Simulation summary

the reaction AlHBr2* → AlBr2* + H* on Mo(110) by r²SCAN+rVV10//rev-vdW-DF2 (remark: the same calculation in rev-vdW-DF2 missed its lab check) → activation energy (Ea) relative to the adsorbed reactant state 0.10 eV, ETS relative to the gas-phase reactant -3.13 eV
reaction Ru(CH2CHCHCH2)(PhEt)* → Ru(CH2CHCHCH)(PhEt)* + H* on Ru(0001), PhEt: ethylbenzene by optB88-vdW//rev-vdW-DF2 (remark: the same calculation in rev-vdW-DF2 missed its lab check) → activation energy (Ea) relative to the adsorbed reactant state 0.66 eV, ETS relative to the gas-phase reactant -2.60 eV
reaction Rh(MeCp)(chd)* → Rh(cyclo[C(CH2)CHCHCHCH])(chd)* + H* on Rh(211), chd: 1,3-cyclohexadiene by rev-vdW-DF2 (remark: this method missed its lab check) → activation energy (Ea) relative to the adsorbed reactant state 0.46 eV, ETS relative to the gas-phase reactant -2.69 eV